Compound; Space group; Case; Method; Computed smallest direct gap [eV]; experiment
Al2CO; P-4m2; +2% biaxial strain in the (001) plane, other dimensions held; RS-DDH; 2.663; -
MgCd3Se4; P-43m; -; DFT-LDA; 0.932; -
B7N4As3; I-4m2; -; HSE; 0.830; -
Zn2SeTe; P-4m2; -; HSE; 1.958; ZnSe0.5Te0.5 (alloy, F-43m): band gap 2.12 eV